Computed values

InBN2 (R-3m) by PET-OMat-S (machine-learned potential) => ΔHf 0.88 eV/atom
ScYN2 (P4/mmm) by PET-OMat-S (machine-learned potential) => C44 135.5 GPa, νH 0.195, longitudinal sound velocity vl (polycrystalline) 8.228 km s⁻¹, polycrystalline transverse sound velocity 5.065 km s⁻¹, Debye temperature (elastic) 703.4 K